DFT results

According to PBEsol, ZnZrO3 (zinc zirconate) [#62] has a K0 of 184 GPa. At the HSEsol level, Cd3MgSeTe3 [#156] shows a K0 of 45 GPa. At the PET-OMat-S+D3(BJ) (machine-learned potential) level, Cd5SrSe6 [#12] shows a K0 of 60 GPa. According to MACE-MPA-0 (machine-learned potential), LaAgZnIn [F-43m] has a K0 of 58 GPa. According to PBEsol, Ni4PtPd3Ge2Si2 [#107] has a K0 of 203 GPa. At the PET-OMat-S (machine-learned potential) level, Y4CNS2 [#10] shows a K0 of 108 GPa. At the PET-OMAD-S (machine-learned potential) level, GaAl2N3 [C222] shows a K0 of 190 GPa. At the PET-MAD-S 1.6 (machine-learned potential) level, GaAlIn2S4 [#121] shows a K0 of 38 GPa.